crystal	symmetry	method	ΔEf [eV per atom]
LiGaSi2Se6	Cc	HSEsol	-0.72